{"compound": "orthorhombic PbZrO3", "system": "Ru_Zr defect, atoms exchanged with reservoirs of the pure elements", "method": "rev-vdW-DF2 with HSE06 band edges", "remark": "not checked against measurements", "energy of defect formation with the Fermi level at the gap centre [eV]": 8.05, "favoured charge state with the Fermi energy at the middle of the band gap [e]": 0.00}